[DFT-PBEsol] Mn3Co8Si5 (space group Pm-3m), neutral Co vacancy, 32-atom cell, from the pure elements: formation energy E_f = 0.9 eV
[DFT (r2SCAN)] MgZn6O7 (space group Cm), neutral Zn vacancy (site 4 of 6), 28-atom cell, from the pure elements: formation energy E_f = 6.1 eV
[DFT (r2SCAN)] CaPdO3 (space group P6322), neutral O vacancy (V_O), 30-atom cell, from the pure elements: formation energy E_f = 2.4 eV
[MS1] ordered GeS0.5Te0.5 (space group Cc), neutral S vacancy (V_S), 32-atom cell, from the pure elements (remark: doubtful: it includes the strain energy of another functional's geometry): formation energy E_f = 1.5 eV
[hybrid DFT (HSE06)] Cd2SnZn2Te5 (space group Cm), neutral Te vacancy (V_Te) (next to 3 Cd and 1 Zn), 30-atom cell, from the pure elements: formation energy E_f = 2.7 eV
[DFT (LDA)] CsCuC2 (space group P42/mmc), neutral C vacancy (V_C), 32-atom cell, from the pure elements: formation energy E_f = 3.9 eV
[DFT-PBEsol] YInI6, neutral Y vacancy in a sheet, 32-atom cell, from the pure elements: formation energy E_f = 7.9 eV
[MACE-MPA-0 (machine-learned potential)] BaTiNiP2 (space group I-4m2), neutral Ti-on-Ni antisite, 25-atom cell, from the pure elements: formation energy E_f = 0.5 eV
[hybrid DFT (HSE06)] Ga2AlPAs2 (space group P3m1), neutral Al vacancy (V_Al) (next to 1 As and 3 P), 48-atom cell, from the pure elements (remark: doubtful: it includes the strain energy of another functional's geometry): formation energy E_f = 5.3 eV
[r²SCAN+rVV10] VCu5Al2 (space group Pmmm), neutral Al vacancy (Vac_Al) (site 2 of 2), 32-atom cell, from the pure elements (remark: doubtful: it includes the strain energy of another functional's geometry): formation energy E_f = 2.6 eV
[hybrid DFT (HSE06)] H2MnAsO5 (space group C2/c), neutral As vacancy (V_As), 36-atom cell, from the pure elements (remark: not the ground state; doubtful): formation energy E_f = 12.0 eV
[DFT (LDA)] SnGe5Te6 (space group Pm), neutral Ge vacancy (V_Ge) (site 3 of 3), 24-atom cell, from the pure elements (remark: doubtful: it includes the strain energy of another functional's geometry): formation energy E_f = 0.9 eV